excess Au atom dissolved in fluorosilicate glass (SiOF) at 7% F, charge q = +1, EF − E_VBM = Eg/2, mean of the per-cell minimum-energy sites by DD-PBE0 on r2SCAN geometries (remark: not checked against measurements; the glass is a bond-switching model) -> E_sol (ref. free Au atom) -0.52 eV
Nb₂N (P-31m), Pt incorporated on the Nb sublattice by RPBE on r2SCAN geometries (remark: not checked against measurements) -> heat of solution of platinum (references: bulk Pt and bulk Nb) 2.26 eV
Ti₂AlC (P6₃/mmc), N at an interstitial site, most favorable position, N surrounded by 3 Al and 2 Ti atoms, supplied by NH₃ decomposition with H₂ evolution by r2SCAN+rVV10 on rescaled r2SCAN geometries (remark: not checked against measurements) -> solution energy without ZPE correction -0.59 eV, heat of solution with the ZPE correction calculated in r2SCAN -1.02 eV
NbB₂ (P6/mmm), Cl at an interstitial site, most stable configuration, Cl chemical potential from HCl (reactant) and H₂ (product) by RPBE on rescaled r2SCAN geometries (remark: not checked against measurements; the real crystal is probably full of vacancies, unlike this ideal one; the small cell strains the interstitial, raising its energy) -> solution energy without ZPE correction 12.17 eV, heat of solution with the ZPE correction calculated in r2SCAN 12.21 eV
an extra Ni atom in amorphous MgSiO3, charge 0, mean over cells' lowest sites by HSE06 on r2SCAN geometries (remark: not checked against measurements; a learned potential made the glass; the glass settled further in some cells) -> E_sol (ref. free Ni atom) -1.37 eV
added W atom in a-GeSe, charge q = +4, EF − E_VBM = Eg/2, mean of the per-cell minimum-energy sites by PBEsol on r2SCAN geometries (remark: not checked against measurements; a learned potential made the glass) -> solution energy with respect to elemental bulk W 2.14 eV, E_sol (ref. free W atom) -7.00 eV
VN (P-6m2), Be incorporated on the N sublattice by RPBE on r2SCAN geometries (remark: not checked against measurements; a structure wasn't relaxed in its final electronic state) -> heat of solution of beryllium (references: bulk Be, N₂) 5.69 eV
Ti2N (P42/mnm), Ar trapped at a vacancy of Ti, Ar next to 4 N and 5 Ti, including the vacancy's formation, Ar taken from Ar gas, removed Ti referred to the pure element by RPBE on rescaled r2SCAN geometries (remark: not checked against measurements) -> solution energy without ZPE correction 8.33 eV, heat of solution with the ZPE correction calculated in r2SCAN 8.37 eV
Pt (Fm-3m), Ar trapped at a vacancy, Ar next to 12 Pt, including the vacancy's formation, Ar taken from Ar gas by r2SCAN+rVV10 on rescaled r2SCAN geometries (remark: not checked against measurements; run without spin, though r2SCAN would give the crystal moments) -> solution energy without ZPE correction 5.69 eV, heat of solution with the ZPE correction calculated in r2SCAN 5.73 eV
PtAl2 (Fm-3m), K on Pt's site by optB86b-vdW on r2SCAN geometries (remark: not checked against measurements) -> heat of solution of potassium (references: bulk K and bulk Pt) 5.51 eV
added Ge atom in a-Ru₇₀Ta₃₀, largest-void insertion with ionic relaxation, mean of the per-site values by PBEsol on r2SCAN geometries (remark: not checked against measurements; a learned potential made the glass) -> solution energy with respect to elemental bulk Ge -0.69 eV
Ta₄N₅ (I4/m), Cd incorporated on the N sublattice, lowest of the nonequivalent sites, elemental-reference or zero-vacancy-energy bounds for the rich limits, equilibrium with other compounds disregarded by PBEsol on r2SCAN geometries (remark: not checked against measurements) -> solution energy of Cd under Ta-rich conditions, relative to bulk Cd 3.22 eV, solution energy of Cd under N-rich conditions, relative to bulk Cd 5.49 eV
Ru (P6₃/mmc), substitutional Os dopant by r2SCAN (remark: not checked against measurements) -> Os defect formation energy (reference: elemental bulk Os) -0.03 eV
Ta5N6 (P63/mcm), In on Ta's site, the lowest of the inequivalent sites by optB86b-vdW on r2SCAN geometries (remark: not checked against measurements) -> heat of solution of indium (references: bulk In and bulk Ta) 3.60 eV
added Rh atom in a-ZrO₂, charge q = +3, EF − E_VBM = Eg/2, mean of the per-cell minimum-energy sites by PBEsol on r2SCAN geometries (remark: not checked against measurements; a learned potential made the glass) -> solution energy with respect to elemental bulk Rh 1.91 eV, E_sol (ref. free Rh atom) -4.77 eV
RuSi (Pm-3m), Hf incorporated on the Si sublattice, element-rich limits at μi = μi(pure element) or where a vacancy formation energy reaches zero, other compounds neglected by RPBE on r2SCAN geometries (remark: not checked against measurements) -> solution energy of Hf under Ru-rich conditions, relative to bulk Hf -0.46 eV, solution energy of Hf under Si-rich conditions, relative to bulk Hf 0.02 eV
W (Pm-3n), substitutional Pd dopant, lowest-energy inequivalent site by optB86b-vdW on r2SCAN geometries (remark: not checked against measurements) -> Pd defect formation energy (reference: elemental bulk Pd) 0.48 eV
Re (P63/mmc), Li on Re's site by optB86b-vdW on r2SCAN geometries (remark: not checked against measurements) -> Li defect formation energy (reference: elemental bulk Li) 1.54 eV
Ti2AlN (P63/mmc), Ag on Ti's site by PBEsol on r2SCAN geometries (remark: not checked against measurements) -> heat of solution of silver (references: bulk Ag and bulk Ti) 3.36 eV
added Rh atom in a-GeSe, charge q = +2, EF − E_VBM = Eg/2, mean of the per-cell minimum-energy sites by PBEsol on r2SCAN geometries (remark: not checked against measurements; a learned potential made the glass) -> solution energy with respect to elemental bulk Rh -0.40 eV, E_sol (ref. free Rh atom) -7.08 eV
TaC (Fm-3m), Na at an interstitial site by r2SCAN (remark: not checked against measurements) -> Na defect formation energy (reference: elemental bulk Na) 10.95 eV
TaN (P-62m), Re at an interstitial site by PBEsol on r2SCAN geometries (remark: not checked against measurements; may not be converged with the cell's size) -> Re defect formation energy (reference: elemental bulk Re) 9.29 eV
carbon-doped oxide (SiCOH) with one CH3 per Si (amorphous Si₂₂C₂₂O₃₃H₆₆ model), one Cl2 molecule, min.-energy site, 1 cell, d(center–nearest atom) = 1.91 Å in pristine glass, min. contact d(Cl···H) = 2.68 Å by r2SCAN on r2SCAN+rVV10 geometries (remark: not checked against measurements; the glass is a bond-switching model; for the intact gas, which may also react with the glass) -> energy of solution from the gas phase (negative if energetically favourable) -0.10 eV